DFT results

r2SCAN+rVV10//rev-vdW-DF2 run on CN adsorbed on Ru(0001), 1.02 nm² surface supercell finished: mean formation energy per adsorbate (1.0 per nm², against CH4(g), NH3(g) and H2(g)) = 1.82 eV, mean formation energy per adsorbate (2.0 per nm², against CH4(g), NH3(g) and H2(g)) = 1.83 eV, mean formation energy per adsorbate (3.9 per nm², against CH4(g), NH3(g) and H2(g)) = 1.88 eV, mean formation energy per adsorbate (4.9 per nm², against CH4(g), NH3(g) and H2(g)) = 1.99 eV, mean formation energy per adsorbate (6.9 per nm², against CH4(g), NH3(g) and H2(g)) = 2.19 eV, mean formation energy per adsorbate (7.9 per nm², against CH4(g), NH3(g) and H2(g)) = 2.29 eV
RPBE//rev-vdW-DF2 run on adsorbed layer of chlorine atoms on the Si termination of TiSi(210) (lattice constants a > c > b), 0.97 nm² surface supercell (remark: not checked against measurements; at best metastable in rev-vdW-DF2; may be far too high, as forms that rebuild the surface were set aside) finished: mean formation energy per adsorbate (13.3 per nm², against Cl2(g)) = -0.73 eV
optB88-vdW//rev-vdW-DF2 run on BH adsorbed on Co(0001), 0.85 nm² surface supercell (remark: not checked against measurements) finished: mean formation energy per adsorbate (1.2 per nm², against BH3(g) and H2(g)) = -1.16 eV, mean formation energy per adsorbate (4.7 per nm², against BH3(g) and H2(g)) = -1.38 eV, mean formation energy per adsorbate (7.1 per nm², against BH3(g) and H2(g)) = -1.40 eV, mean formation energy per adsorbate (11.8 per nm², against BH3(g) and H2(g)) = -1.35 eV, mean formation energy per adsorbate (14.1 per nm², against BH3(g) and H2(g)) = -1.35 eV, mean formation energy per adsorbate (18.8 per nm², against BH3(g) and H2(g)) = -1.30 eV
rev-vdW-DF2 run on NH overlayer on CsCl-structured RuSi(110) with both Ru and Si exposed, 0.97 nm² surface supercell (remark: not checked against measurements) finished: mean formation energy per adsorbate (1.0 per nm², against NH3(g) and H2(g)) = -0.10 eV, mean formation energy per adsorbate (4.1 per nm², against NH3(g) and H2(g)) = -0.19 eV
rev-vdW-DF2 run on C overlayer of adatoms on Si-terminated CoSi2(111), 1.12 nm² surface supercell (remark: not checked against measurements; the surface itself rearranges) finished: mean formation energy per adsorbate (0.9 per nm², against CH4(g) and H2(g)) = 2.83 eV, mean formation energy per adsorbate (9.9 per nm², against CH4(g) and H2(g)) = 2.44 eV, mean formation energy per adsorbate (13.5 per nm², against CH4(g) and H2(g)) = 2.55 eV
RPBE//rev-vdW-DF2 run on an adlayer of (CH3)3CN on Mo(110), 1.75 nm² cell (remark: not checked against measurements) finished: mean formation energy per adsorbate (4.0 per nm², against CH4(g), NH3(g) and H2(g)) = 3.63 eV
optB88-vdW//rev-vdW-DF2 run on an adlayer of OH on Si-terminated ZrSi2(021) (axes c < a < b), 0.92 nm² cell (remark: not checked against measurements; lies above a mixture of thinner and denser layers in rev-vdW-DF2) finished: mean formation energy per adsorbate (6.6 per nm², against H2O(g) and H2(g)) = -1.24 eV
RPBE//rev-vdW-DF2 run on CHC* on Si-terminated IrSi(011) (axis setting b < a < c), 1.57 nm² surface supercell (remark: not checked against measurements; the surface itself rearranges) finished: mean formation energy per adsorbate (5.1 per nm², against CH4(g) and H2(g)) = 4.10 eV, mean formation energy per adsorbate (7.6 per nm², against CH4(g) and H2(g)) = 4.22 eV, mean formation energy per adsorbate (12.1 per nm², against CH4(g) and H2(g)) = 4.65 eV
r2SCAN+rVV10//rev-vdW-DF2 run on CN adsorbed on Rh(211), 1.07 nm² surface supercell (remark: the surface itself rearranges; may be far too high, as forms that rebuild the surface were set aside; the slab's lower magnetic state isn't used) finished: mean formation energy per adsorbate (12.2 per nm², against CH4(g), NH3(g) and H2(g)) = 2.90 eV
RPBE//rev-vdW-DF2 run on an adlayer of MeCp on Ir(111), 1.03 nm² cell (remark: not checked against measurements; a forced packing, past saturation) finished: mean formation energy per adsorbate (3.9 per nm², against CH4(g) and H2(g)) = 7.86 eV
optB88-vdW//rev-vdW-DF2 run on SiH3 adlayer on the Si-terminated NiSi2(111) surface, 1.15 nm² surface supercell (remark: not checked against measurements) finished: mean formation energy per adsorbate (7.8 per nm², against SiH4(g) and H2(g)) = -0.31 eV, mean formation energy per adsorbate (8.7 per nm², against SiH4(g) and H2(g)) = -0.03 eV, mean formation energy per adsorbate (9.5 per nm², against SiH4(g) and H2(g)) = 0.22 eV
r2SCAN+rVV10//rev-vdW-DF2 run on an adlayer of atomic I on Si-terminated MnP-type RhSi(011) (axes b < a < c), 1.58 nm² cell (remark: not checked against measurements) finished: mean formation energy per adsorbate (0.6 per nm², against I2(g)) = -1.55 eV, mean formation energy per adsorbate (2.5 per nm², against I2(g)) = -1.59 eV, mean formation energy per adsorbate (3.8 per nm², against I2(g)) = -1.61 eV, mean formation energy per adsorbate (5.1 per nm², against I2(g)) = -1.59 eV, mean formation energy per adsorbate (6.3 per nm², against I2(g)) = -1.52 eV, mean formation energy per adsorbate (7.6 per nm², against I2(g)) = -1.45 eV
optB88-vdW//rev-vdW-DF2 run on an adlayer of Al(CH3) on Al/Co-terminated CoAl(110), 0.91 nm² cell (remark: not checked against measurements) finished: mean formation energy per adsorbate (8.8 per nm², against Al(s), CH4(g) and H2(g)) = -0.86 eV
RPBE//rev-vdW-DF2 run on an adlayer of CH3CH(CH3)O on Si-terminated C49-TiSi2(021) (axes a < c < b), 1.36 nm² cell (remark: not checked against measurements) finished: mean formation energy per adsorbate (5.2 per nm², against CH4(g), H2O(g) and H2(g)) = 2.68 eV, mean formation energy per adsorbate (5.9 per nm², against CH4(g), H2O(g) and H2(g)) = 3.00 eV
r2SCAN+rVV10//rev-vdW-DF2 run on Si-terminated tetragonal WSi2(112) with an adlayer of C atoms, 1.24 nm² surface supercell (remark: not checked against measurements; the surface itself rearranges) finished: mean formation energy per adsorbate (2.4 per nm², against CH4(g) and H2(g)) = 2.32 eV, mean formation energy per adsorbate (8.0 per nm², against CH4(g) and H2(g)) = 2.34 eV, mean formation energy per adsorbate (8.8 per nm², against CH4(g) and H2(g)) = 2.40 eV, mean formation energy per adsorbate (9.6 per nm², against CH4(g) and H2(g)) = 2.63 eV
RPBE//rev-vdW-DF2 run on an adlayer of atomic Mo on Si-terminated hexagonal MoSi2(10-11), 1.07 nm² cell (remark: not checked against measurements; the surface itself rearranges; at best metastable in rev-vdW-DF2; may be far too high, as forms that rebuild the surface were set aside) finished: mean formation energy per adsorbate (19.7 per nm², against Mo(s)) = 0.57 eV
rev-vdW-DF2 run on CH3O/γ-TiAl(110) (Al-terminated), 1.37 nm² surface supercell (remark: not checked against measurements; the surface itself rearranges; at best metastable in rev-vdW-DF2; may be far too high, as forms that rebuild the surface were set aside) finished: mean formation energy per adsorbate (11.7 per nm², against CH4(g), H2O(g) and H2(g)) = 0.11 eV, mean formation energy per adsorbate (13.1 per nm², against CH4(g), H2O(g) and H2(g)) = 0.34 eV
r2SCAN+rVV10//rev-vdW-DF2 run on C overlayer of adatoms on Al-terminated NiAl(100), 1.0 nm² surface supercell (remark: not checked against measurements; the surface itself rearranges) finished: mean formation energy per adsorbate (9.0 per nm², against CH4(g) and H2(g)) = 1.82 eV
r2SCAN+rVV10//rev-vdW-DF2 run on CHC on TiN(100) with mixed N/Ti termination, 1.07 nm² surface supercell (remark: not checked against measurements) finished: mean formation energy per adsorbate (0.9 per nm², against CH4(g) and H2(g)) = 4.27 eV, mean formation energy per adsorbate (3.7 per nm², against CH4(g) and H2(g)) = 4.42 eV
r2SCAN+rVV10//rev-vdW-DF2 run on adlayer of atomic Pt on Pt(111), 1.29 nm² surface supercell (remark: not checked against measurements) finished: mean formation energy per adsorbate (0.8 per nm², against Pt(s)) = 1.14 eV, mean formation energy per adsorbate (14.8 per nm², against Pt(s)) = 0.03 eV, mean formation energy per adsorbate (16.3 per nm², against Pt(s)) = -0.02 eV
RPBE//rev-vdW-DF2 run on adlayer of atomic Sc on Sc/Si-terminated ScSi(010) (axes c < a < b), 1.16 nm² surface supercell (remark: not checked against measurements; at best metastable in rev-vdW-DF2; the program warned about an electronic state) finished: mean formation energy per adsorbate (12.0 per nm², against Sc(s)) = 0.23 eV
rev-vdW-DF2 run on layer of atomic fluorine adsorbed on the β-Mo2N(001) face terminated by both molybdenum and nitrogen, 1.08 nm² surface supercell (remark: not checked against measurements; lies above a mixture of thinner and denser layers in rev-vdW-DF2) finished: mean formation energy per adsorbate (7.4 per nm², against F2(g)) = -3.97 eV
r2SCAN+rVV10//rev-vdW-DF2 run on an adlayer of CH3O on Ni/Si-terminated NiSi(010) (axes b < a < c), 1.16 nm² cell (remark: not checked against measurements) finished: mean formation energy per adsorbate (0.9 per nm², against CH4(g), H2O(g) and H2(g)) = -0.25 eV, mean formation energy per adsorbate (1.7 per nm², against CH4(g), H2O(g) and H2(g)) = -0.25 eV, mean formation energy per adsorbate (3.5 per nm², against CH4(g), H2O(g) and H2(g)) = -0.27 eV, mean formation energy per adsorbate (5.2 per nm², against CH4(g), H2O(g) and H2(g)) = -0.27 eV, mean formation energy per adsorbate (6.9 per nm², against CH4(g), H2O(g) and H2(g)) = -0.22 eV
RPBE//rev-vdW-DF2 run on adlayer of atomic Ni on Ni(111), 0.85 nm² surface supercell (remark: not checked against measurements) finished: mean formation energy per adsorbate (1.2 per nm², against Ni(s)) = 1.05 eV, mean formation energy per adsorbate (18.9 per nm², against Ni(s)) = 0.00 eV
RPBE//rev-vdW-DF2 run on an adlayer of atomic Ti on Al-terminated Al3Ti(110), 1.4 nm² cell (remark: not checked against measurements) finished: mean formation energy per adsorbate (0.7 per nm², against Ti(s)) = 0.67 eV
rev-vdW-DF2 run on an adlayer of atomic Cl on Co/Si-terminated CoSi(100), 1.17 nm² cell (remark: not checked against measurements; the surface itself rearranges; at best metastable in rev-vdW-DF2; lies above a mixture of thinner and denser layers in rev-vdW-DF2; may be far too high, as forms that rebuild the surface were set aside) finished: mean formation energy per adsorbate (11.9 per nm², against Cl2(g)) = -1.23 eV
r2SCAN+rVV10//rev-vdW-DF2 run on adlayer of atomic N on N-terminated ε-TaN(10-11), 1.12 nm² surface supercell (remark: not checked against measurements; the surface itself rearranges; a forced packing, past saturation) finished: mean formation energy per adsorbate (11.6 per nm², against N2(g)) = 0.40 eV
RPBE//rev-vdW-DF2 run on BH adsorbed on W(110), 1.14 nm² surface supercell finished: mean formation energy per adsorbate (0.9 per nm², against BH3(g) and H2(g)) = -1.70 eV, mean formation energy per adsorbate (5.3 per nm², against BH3(g) and H2(g)) = -1.83 eV, mean formation energy per adsorbate (7.9 per nm², against BH3(g) and H2(g)) = -1.77 eV, mean formation energy per adsorbate (14.1 per nm², against BH3(g) and H2(g)) = -1.70 eV, mean formation energy per adsorbate (16.7 per nm², against BH3(g) and H2(g)) = -1.54 eV, mean formation energy per adsorbate (19.3 per nm², against BH3(g) and H2(g)) = -1.39 eV
RPBE//rev-vdW-DF2 run on adlayer of iPr-amd on Ni-terminated δ-Ni2Si(100) (axes b < a < c), 1.57 nm² cell, iPr-amd: N,N'-diisopropylacetamidinate (remark: not checked against measurements; a forced packing, past saturation) finished: mean formation energy per adsorbate (2.5 per nm², against CH4(g), NH3(g) and H2(g)) = 10.47 eV